According to r2SCAN, Pt4GeSi (P4/mmm) has a density of states within about 0.2 eV of the Fermi level of 0.265 states/eV per atom, a shear modulus (Hill average) of 65.30 GPa, a Young's modulus (Hill average) of 177.4 GPa, an elastic constant C11 of 291.9 GPa, an elastic constant C12 of 212.7 GPa and an elastic constant C13 of 162.6 GPa.

At the PBEsol level, AlGa3S2Te4 (P1) shows a longitudinal speed of sound in a polycrystal of 3.206 km/s, a transverse speed of sound in a polycrystal of 1.912 km/s and an elastic Debye temperature of 207.3 K.

According to CHGNet 0.3.0 (machine-learned potential), Sc₂GaN₃ (Immm) (ε_biax = +2.4% in the (001) plane, all other strains zero) has an energy relative to the unstrained cell of 15.03 meV/atom and a mean in-plane stress, positive in tension of 8.805 GPa.

At the PBEsol level, Nb₄Rh₄Sn₃Sb (P4̄3m) shows a shear modulus (Hill average) of 64.47 GPa, a Young's modulus (Hill average) of 172.1 GPa, an elastic constant C11 of 257.1 GPa, an elastic constant C12 of 131.4 GPa, an elastic constant C44 of 65.58 GPa and a Poisson's ratio (Hill average) of 0.335.

At the SevenNet-0 (machine-learned potential) level, Pb₄SSe₂Te (R3m) (at 4 GPa) shows a lowest optical phonon at the zone centre (negative if imaginary) of 38.12 cm⁻¹.

At the BEEF-vdW level, Ca₃AlGa₂Si₂TaO₁₄ (C2) (remark: doubtful) shows a hole mass (harmonic mean over directions) of 3.756 m_e.

At the LDA level, Ta₂Se (P4/nmm) (under uniaxial strain of -2.4% in the [110] direction, other dimensions fixed) shows a density of states within about 0.2 eV of the Fermi level of 0.676 states/eV per atom.

According to PBEsol, Na₆OPo₂ (P3̄m1) (remark: doubtful) has a mean electronic relative permittivity of 6.266 and a long-wavelength refractive index (mean over directions) of 2.503.

At the PBEsol+D3 level, ordered Cd₀.₅Hg₀.₅Se (Cm) (remark: doubtful: this method may have relaxed the cell to another structure than the given one) shows a lowest optical phonon at the zone centre (negative if imaginary) of 13.62 cm⁻¹.

At the r2SCAN level, Pt₂AuCu₅ (I4/mmm) shows a formation energy of -0.12 eV/atom.

According to r2SCAN, HgCu₄ (I4/m) (uniaxial [110] strain of -2%) has a theoretical band gap of 0.00 eV.

According to r2SCAN, Sc₄PSe₃ (Pm3̄m) (biaxially strained by +2% in the (111) plane) has a theoretical band gap of 0.00 eV.

At the HSE06 level, Ir₃In₂Al (P4/mmm) shows a formation energy of -0.52 eV/atom.

At the vdW-DF2 level, GaAl₄N₂P₃ (I4̄m2) (remark: doubtful: the gap is so narrow that the bands may be inverted) shows a hole mass (harmonic mean over directions) of 0.294 m_e.

According to r2SCAN, CaRhAl₄Si₂ (P4/mmm) (remark: without LO-TO splitting) has a highest zone-center phonon of 447 cm-1.

At the r2SCAN level, Gd₂MnCo₂ (Immm) shows a magnetic moment of 1.97 μB/atom.